According to DFT-HSE06, RuZn4(110) (I4/m) (17.7 Å thick) has an electron work function of 3.4 eV.

According to HISS, the (110) surface of HfZr4Zn5 (P4/mmm) (9.3 Å film) has an electron work function of 4.2 eV.

According to optB86b-vdW, the (101) surface of CuAl2Se4 (I-42m) (19.1 Å film) has an electron work function of 5.9 eV.

According to MS-PBEl, BaCa2Mg(110) (P4/mmm) (5.5 Å thick) has an electron work function of 2.4 eV.